{"formula": "RbCr(C₂O₄)₂·2H₂O", "sg": "C2/m", "xc": "r²SCAN+U", "energy of formation [eV per atom]": -1.46}